Simulation summary

Task: estimate the r2SCAN meta-GGA result for RbAlO2 (rubidium aluminate) (No. 227).
Answer: magnetic moment 0.0 μB per atom

Task: estimate the r2SCAN+rVV10 result for Cu2ZrTe3 (No. 12).
Answer: bulk modulus B 48 GPa

Q: What does G0W0 from PBEsol give for V4AlSn (No. 65) (start: PBEsol)?
A: The electron lifetime at 2 eV (G0W0 on PBEsol) is 5.8 fs, the electron IMFP at 2 eV from PBEsol-based G0W0 is 1.37 nm, the hole lifetime at 2 eV (G0W0 on PBEsol) is 3.3 fs, the hole inelastic mean free path at 2 eV (G0W0 on top of PBEsol) is 0.9 nm and the electron IMFP at 5 eV from PBEsol-based G0W0 is 0.8 nm.

Task: estimate the Meep, on r2SCAN result for Y6CdTl5 (Cmmm).
Answer: wire-grid ER (365 nm) 21.7 dB and optical transmittance of the wire grid at a wavelength of 365 nm 65 %

Task: estimate the an optimally tuned hybrid result for CaAl2Si6O16 (No. 1).
Answer: theoretical band gap 9.2 eV

Task: estimate the r2SCAN meta-GGA result for a (221) slab of SmNi4As2 (No. 136) (NM calculation).
Answer: E_surf 1.4 J/m²

Task: estimate the r2SCAN+rVV10 result for RhSbS (No. 198).
Answer: shear elastic modulus 83 GPa and E 207 GPa

Q: What does G0W0 from r2SCAN give for Pd4Cu (No. 139) (start: r²SCAN)?
A: The G0W0 quasiparticle lifetime of electrons 2 eV above the Fermi level is 7.9 fs, the inelastic mean free path of electrons at 2 eV from one-shot GW is 9.2 nm, the G0W0 quasiparticle lifetime of holes 2 eV below the Fermi level is 1.7 fs, the hot-hole inelastic mean free path λh at 2 eV from one-shot GW is 0.5 nm and the inelastic mean free path of electrons at 5 eV from one-shot GW is 2.9 nm.